crystal & system & method & remark & infrared intensity (per cell, summed over both in-plane directions) [km/mol] \\
\hline
OH-terminated α-cristobalite SiO2(101) with 4.9 single Si-OH groups per nm² & band of the symmetric N-C stretch of CH3 bonded to N (one mode per cell) at the reacting site after the step O-Hf(C5H5)(NMe2)2* → O-HfH(C5H5)(NMe2)* + MeN=CH2 (earlier: HfCp(NMe2)3 binds at O-H and loses NMe2 as HNMe2), cell area 1.6 nm² & GGA-PBEsol & not checked against measurements; the product may have lower forms; rough, from few k-points & 99 \\